Simulation summary

Compound; Symmetry; System; Method; Remark; Result; experiment
TaTiSi2C4; P3m1; -; PET-OMAD-S (machine-learned potential); -; "isotropic shear modulus μ (Hill approximation) 80.50 GPa; Hill-averaged Young's modulus 212.0 GPa; elastic modulus C11 338.0 GPa; elastic modulus C12 110.5 GPa; elastic modulus C13 119.4 GPa; elastic modulus C33 362.0 GPa"; -
Ba3Sr; Cmmm; -; DFT-PBEsol; -; "lowest optical-branch frequency at the BZ center (negative for an imaginary mode) 17.54 cm⁻¹; electron-phonon coupling constant λ 0.272; electron mean free path λ (300 K) 8.705 nm"; -
YO2; P-1; -; HSEsol; -; density of states within about 0.2 eV of the Fermi energy 0.172 states/eV per atom; -
Pt3Rh; P-6m2; lattice fixed to that of Pt3Au; DFT-r2SCAN; -; total magnetic moment per atom 0.62 μ_B/atom; -
KTaO3 (potassium tantalum oxide); Pm-3m; -; r2SCAN+D3(BJ); -; "one-third of the trace of the high-frequency dielectric tensor 4.900; mean long-wavelength refractive index 2.214; Δn (n_e − n_o) 0.000"; electronic permittivity = 4.592, refractive index = 2.2425 (at 589 nm)
HgGaBr4; P-1; at 4.5 gigapascals; evGW0@PBEsol; -; theoretical smallest valence-to-conduction band gap at the same k-point 4.024 eV; -
InAl3P3As; Pmm2; -; DFT (LDA); -; theoretical smallest valence-to-conduction band gap at the same k-point 1.461 eV; -
Ga3AlN3As; P3m1; -; DFT-r2SCAN; -; cell volume per atom 13.7 Å3/atom; -
Ta4Zr3TiSi4; C2/m; -; PET-OMat-S (machine-learned potential); -; formation energy from the elements -0.39 eV atom⁻¹; -
Al2Si2O7; C2/m; -; r2SCAN+D3(BJ); -; cell volume per atom 9.7 Å3/atom; -
MgGa; Cmcm; -; MS0; -; "density of states within about 0.2 eV of the Fermi energy 0.345 states/eV per atom; avg. Fermi velocity v_F 10.31 10⁵ m/s"; -
CrB-type YGe; Cmcm; -3.6% uniaxial strain along [100], other dimensions held; DFT-r2SCAN; without LO-TO splitting; highest Γ-point phonon frequency 222 cm⁻¹; -
TiNi3; Fmmm; -; DFT-r2SCAN; -; "a 5.033 Å; unit-cell edge length b 5.034 Å; unit-cell parameter c 7.234 Å; ρ 8.117 g/cm^3; average nearest-neighbor distance ⟨d_NN⟩ 2.516 Å; mean Ti–neighbor distance (12 nearest neighbors) 2.530 Å"; -
BaEu4La; P4/mmm; -; SevenNet-l3i5 (machine-learned potential); -; cell volume per atom 45.2 Å3/atom; -
GaAlSSe2; Cc; -; DFT-PBEsol; -; static ε_r 9.9; -
Sr2GeO4 (strontium orthogermanate); I4/mmm; -1% (001) biaxial strain; DFT-PBEsol; -; "lowest optical-branch frequency at the BZ center (negative for an imaginary mode) 130.9 cm⁻¹; one-third of the trace of the high-frequency dielectric tensor 4.082; mean long-wavelength refractive index 2.020; Δn (n_e − n_o) 0.001"; -
GaAlSTeSe; P1; -; DFT-r2SCAN; -; average electron effective mass 0.50 m₀; -
RbCrSe2; R3m; -; DFT-HSE06; -; total magnetic moment per atom 0.75 μ_B/atom; -
Sr3Sc2Li2O5Se2; I4/mmm; -; r2SCAN+D3(BJ); -; formation energy from the elements -2.96 eV atom⁻¹; -
CsAgMgTe2; I-4m2; -; PET-OMat-S+D3(BJ) (machine-learned potential); -; lowest optical-branch frequency at the BZ center (negative for an imaginary mode) 44.52 cm⁻¹; -
RbMgH2F; P4/mmm; -; PET-MAD-S 1.6 (machine-learned potential); -; cell volume per atom 13.6 Å3/atom; -
NaCu2PSe4; I-42m; -; r2SCAN+D3(BJ); -; average electron effective mass 0.20 m₀; -
TlAlPAs; R3m; -; DFT-HSE06; -; theoretical electronic band gap 0.71 eV; -
LaScGe2O7; C2; -; DFT-PBEsol; -; compression modulus 118 GPa; -